| Compound | Space group | System | Method | Result |
|---|---|---|---|---|
| Sc2ZrNi2 | P4/mbm | - | r²SCAN | optical dielectric constant (real part, 633 nm) -0.54; imaginary part of the relative permittivity at 633 nm 21 |
| trigonal cesium silver bismuth bromide (Cs3Ag2BiBr8) | P-3m1 | - | r²SCAN+rVV10 | Bi 6p PDOS per atom integrated over occupied states 2.1; Br 4p PDOS per atom integrated over occupied states 5.6; occupied Br 4p band center relative to the valence band maximum -1.89 eV |
| MgPt2Al9 | I41/amd | - | r²SCAN | average volume per atom 16.6 Å3/atom |
| rhombohedral rubidium bismuth plutonium selenide (Rb4BiPu3Se8) | R-3m | - | r²SCAN+rVV10 | Pu atomic magnetic moment μ(Pu) 4.85 μB |
| hexagonal ScMgIr intermetallic | P-62m | - | r²SCAN | worst-axis ρ0λ 19.6 ×10⁻¹⁶ Ω m² |
| rhombohedral lanthanum platinum aluminum silicide (La2PtAl6Si4) | R-3m | - | r²SCAN | mean atoms-in-molecules (AIM) charge on La 1.45 e; mean atoms-in-molecules (AIM) charge on Pt -4.35 e; mean atoms-in-molecules (AIM) charge on Al 1.86 e; mean atoms-in-molecules (AIM) charge on Si -2.42 e |
| monoclinic Zn2GaAl6 intermetallic | C2/m | - | r²SCAN | average Bader volume of Zn 17.4 Å³; average Bader volume of Ga 20.7 Å³; average Bader volume of Al 15.3 Å³ |
| orthorhombic MgGa2Al intermetallic | Pnma | - | r²SCAN | mean atoms-in-molecules (AIM) charge on Mg 1.55 e; mean atoms-in-molecules (AIM) charge on Ga -1.07 e; mean atoms-in-molecules (AIM) charge on Al 0.59 e |
| orthorhombic SrRhGa4 intermetallic | Pmma | - | r²SCAN | compression modulus 68 GPa |
| monoclinic calcium chromium selenide (CaCr2Se4) | P2/m | - | r²SCAN | ∂Eg/∂p 37.9 meV/GPa; computed ∂Eg/∂(ln V) -2.05 eV; computed direct band gap deformation potential ∂Eg,dir/∂ln V -1.90 eV; logarithmic derivative of the magnetic moment with respect to volume 0.36; hydrostatic bulk modulus 54.1 GPa |
| hexagonal Y3Mg3ZnAl2 intermetallic | P-62m | - | r²SCAN | Y 4d projected DOS at the Fermi level (states/eV per Y atom) 0.72; Zn 3d projected DOS at the Fermi level (states/eV per Zn atom) 0.004; Al 3p projected DOS at the Fermi level (states/eV per Al atom) 0.49 |
| HoNiAl | P-62m | - | r²SCAN | reflection dip wavelength λ_dip 690 nm; reflectance at the dip 48 % |
| monoclinic rubidium lithium thorium telluride (Rb2Li2ThTe4) | C2/m | - | r²SCAN+rVV10 | heat of formation -1.39 eV atom⁻¹ |
| orthorhombic Ti11Rh4Zn9 intermetallic | Cmmm | - | r²SCAN | worst-axis ρ0λ 58.3 ×10⁻¹⁶ Ω m²; spin polarization of the current 0.0 % |
| Ta2MoGa | P4/mmm | - | r²SCAN | mean interband ε″ (800–2500 nm) 36 |
| hexagonal Sc5ZnSn3 intermetallic | P63/mcm | - | r²SCAN | optical dielectric constant (real part, 633 nm) 1.7; imaginary part of the relative permittivity at 633 nm 18 |
| orthorhombic Sr3La3Sn4 intermetallic | Amm2 | 119Sn Mössbauer effect | r²SCAN | mean isomer shift δ with respect to CaSnO3 or SnO2 1.89 mm/s |
| rhombohedral cesium cerium telluride (CsCeTe2) | R-3m | - | r²SCAN+rVV10 shifted to the HSE06 gap | ordinary refractive index at 589 nm 2.45; refractive index nc at 589 nm 2.31 |
| orthorhombic barium platinum arsenide (Ba3Pt4As4) | Immm | - | r²SCAN | elastic shear modulus 36.7 GPa; elastic modulus (E) 95.8 GPa; Poisson's ratio ν 0.31; crystal density 9.42 g/cm^3; hydrostatic bulk modulus 81.5 GPa; universal anisotropic index 0.30 |
| orthorhombic scandium gold nitride (Sc2AuN) | Cmcm | - | r²SCAN | first-neighbor distance r(Sc–N) 2.16 Å; distance between nearest gold atoms 2.79 Å |
| full-Heusler Co2TiGa | - | - | r²SCAN | logarithmic derivative of the magnetic moment with respect to volume 1.90; hydrostatic bulk modulus 175 GPa |
| triclinic C12H32CuLi2O18 | P1 | - | HSE06 | computed minimum direct band gap 4.45 eV |
| tetragonal zirconium titanium platinum nitride (ZrTi2PtN) | P4/mmm | - | r²SCAN | R(450 nm) 49 %; R(550 nm) 49 %; R(633 nm) 50 %; R(650 nm) 52 % |
| triclinic Cu3Ag intermetallic | P-1 | - | r²SCAN | Cu 3d PDOS per atom integrated over occupied states 9.8; EF-referenced center of mass of the occupied Cu 3d partial DOS -2.79 eV; Ag 4d PDOS per atom integrated over occupied states 9.8; EF-referenced center of mass of the occupied Ag 4d partial DOS -5.38 eV |
| tetragonal Ti2MnCu intermetallic | P4/mmm | - | r²SCAN | σ_abs/V for a small spherical nanoparticle in water at λ = 400–700 nm 9.0 μm²/μm³; σ_abs/V for a small spherical nanoparticle in water at λ = 700–1350 nm 5.1 μm²/μm³ |
| triclinic RbFeP3O9 | P1 | - | r²SCAN+U | first-neighbor distance r(P–O) 1.48 Å; first-neighbor distance r(Fe–O) 2.10 Å; first-neighbor distance r(Rb–O) 2.86 Å |
| rhombohedral cesium silver cerium bromide (CsAg2CeBr6) | R3 | - | r²SCAN+U | convex hull distance ΔE_hull 47 meV atom⁻¹; crystal density 4.75 g/cm^3 |
| BaPm2PdO5 | P4/mbm | - | r²SCAN | mh (∥ ab) 4.3 mₑ; mh* along c 3.1 mₑ |
| tetragonal Co4Zn intermetallic | I4/m | - | r²SCAN | elastic constant C16 -52.6 GPa |
| monoclinic C8H17N3O5 | P21 | - | r²SCAN+rVV10 shifted to the HSE06 gap | long-wavelength limit of the optical refractive index n∞ 1.57; clamped-ion dielectric permittivity ε(∞) 2.48; 589 nm refractive index 1.59; long-wavelength birefringence 0.062; optical birefringence at 589 nm 0.065; Vd 59 |
| tetragonal NbMn2Pt intermetallic | P4/mmm | - | r²SCAN | mean interband ε″ (800–2500 nm) 29 |
| rhombohedral Ba3Pt8In intermetallic | R3m | - | r²SCAN | Ba 5d projected DOS at the Fermi level (states/eV per Ba atom) 0.10; Pt 5d projected DOS at the Fermi level (states/eV per Pt atom) 0.31; In 5s projected DOS at the Fermi level (states/eV per In atom) 0.009; In 5p projected DOS at the Fermi level (states/eV per In atom) 0.16 |